the gas-phase dissociative electron attachment e⁻ + phenol → OPh + H⁻ / B2GP-PLYP-D3(BJ)//ωB97X-D3(BJ) (remark: not checked against measurements; spin-contaminated) / thermochemical threshold at 0 K: 3.26 eV